DFT results

Q: What does MS-B86bl give for Pd-site Au (AuPd) (next to 7 Mg, 6 Pd and 1 Sn) in Mg5Pd6Sn [#10] (substituted fraction x = 1/12) (remark: doubtful: it includes the strain energy of another functional's geometry)?
A: The substitutional energy is 0.25 eV.

Task: estimate the HSE06+D3(BJ) result for Se-site S (SSe) (site 3 of 3) in SbSe [#164] (substituted fraction x = 1/24) (remark: doubtful: it includes the strain energy of another functional's geometry).
Answer: substitutional energy -0.08 eV

Q: What does r²SCAN give for As substituting for S (site 1 of 2) in Zn2STe [R3m] (1 in 8)?
A: The substitutional energy is 1.83 eV.

Task: estimate the PBEsol result for Ag-site Pd (PdAg) in La3Rh2Ag2Ge4 [#71] (substituted fraction x = 1/6) (remark: doubtful: it relaxed to a cell whose proportions differ from the given one's by over 8%).
Answer: substitutional energy -1.12 eV

Q: What does PBEsol give for Ge-site Si (SiGe) in SrAuCuGe2 [#119] (substituted fraction x = 1/10)?
A: The substitutional energy is -0.08 eV.

Q: What does r2SCAN+SOC give for Ga-site Si (SiGa) (next to 2 N) in Ga4NAs3 [#38] (substituted fraction x = 1/16) (remark: doubtful: it includes the strain energy of another functional's geometry)?
A: The substitutional energy is -0.19 eV.

Q: What does LDA give for Hg-site Zn (ZnHg) (site 1 of 3) in ordered Cd0.625Hg0.375Se0.5Te0.5 [#6] (substituted fraction x = 1/6) (remark: doubtful: it includes the strain energy of another functional's geometry)?
A: The substitutional energy is -0.65 eV.

Q: What does HSE06 give for vanadium-site Pb (Pb_V) (6-fold site) in V3B2 [#127] (substituted fraction x = 1/18)?
A: The substitutional energy is 7.34 eV.

Q: What does PBEsol give for Hg substituting for Al (site 2 of 6) in GaAl6NP6 [Cm] (1 in 18) (remark: doubtful)?
A: The substitutional energy is 2.25 eV.

Task: estimate the PET-OMat-S (machine-learned potential) result for Cr-site Na (NaCr) in C11b Cr2Al [#139] (substituted fraction x = 1/18).
Answer: substitutional energy 3.70 eV

Q: What does PBEsol give for As substituting for Te (next to 4 Cd) in BeCd4Te5 [I-4] (1 in 20)?
A: The substitutional energy is 1.36 eV.

Task: estimate the TM result for Nb-site Cr (CrNb) in NbW7 [#123] (substituted fraction x = 1/4) (remark: doubtful: it includes the strain energy of another functional's geometry).
Answer: substitutional energy 0.80 eV

Task: estimate the BEEF-vdW result for As substituting for Sn in Y2ZnSn [P-1] (1 in 8) (remark: doubtful: it includes the strain energy of another functional's geometry).
Answer: substitutional energy -1.04 eV

Task: estimate the AM05 result for B-site Ge (GeB) (next to 1 C) in B6C [#166] (substituted fraction x = 1/48) (remark: doubtful: it includes the strain energy of another functional's geometry).
Answer: substitutional energy 2.70 eV

Task: estimate the r²SCAN result for Mn substituting for Co (site 1 of 3) in Ir3Co4Ag [P2/m] (1 in 16) (remark: doubtful).
Answer: substitutional energy -0.72 eV

Q: What does PBEsol give for Sr-site Rb (RbSr) in SrIn2SnO6 [#146] (substituted fraction x = 1/4)?
A: The substitutional energy is 5.30 eV.

Task: estimate the r²SCAN result for In-site Cd (CdIn) in ordered In0.25Ga0.75P0.25As0.75 [#160] (substituted fraction x = 1/4).
Answer: substitutional energy 0.72 eV

Q: What does PBEsol give for In substituting for Ag in Co4AgAl5 [P4/mmm] (1 in 4)?
A: The substitutional energy is 1.05 eV.

Q: What does HSE06 give for Cu-site Te (TeCu) (site 1 of 2) in kesterite copper zinc tin selenide [#82] (substituted fraction x = 1/8) (remark: doubtful: it includes the strain energy of another functional's geometry)?
A: The substitutional energy is 2.87 eV.

Q: What does PBEsol give for Ir-site vanadium in A15 Nb3Ir (substituted fraction x = 1/8) (remark: doubtful)?
A: The substitutional energy is 1.61 eV.

Q: What does LDA give for Mg-site Ni (NiMg) in AlB2-type magnesium diboride [#191] (substituted fraction x = 1/8) (remark: doubtful: it includes the strain energy of another functional's geometry)?
A: The substitutional energy is 0.69 eV.

Q: What does r²SCAN give for vanadium-site Ti (Ti_V) in D022 VPd3 (substituted fraction x = 1/8)?
A: The substitutional energy is -1.50 eV.

Q: What does PBEsol give for C substituting for As (site 1 of 2) in CaAsSe3 [P1] (1 in 6)?
A: The substitutional energy is 3.12 eV.

Q: What does r²SCAN give for Ta-site Zr (ZrTa) (site 1 of 3) in Ta3Nb2C2N3 [#156] (substituted fraction x = 1/12)?
A: The substitutional energy is 0.36 eV.